Task: estimate the r2SCAN meta-GGA result for Mo3WO12 (P1) (+3% biaxial strain in the (001) plane, other dimensions held) (remark: doubtful: two programs disagree under PBEsol).
Answer: shortest bond length from W to its first coordination sphere 1.756 Å and first-shell W bond distance (max.) 2.204 Å

Q: What does HSE06 hybrid DFT give for W2SO5 (#99) (+1.5% biaxial strain in the (110) plane, other dimensions held) (remark: doubtful: two programs disagree under PBEsol)?
A: The shortest bond length from W to its first coordination sphere is 1.681 Å.

Q: What does HSE06 hybrid DFT give for WAlO4 (#12)?
A: The shortest bond length from W to its first coordination sphere is 1.899 Å and the first-shell W bond distance (max.) is 2.020 Å.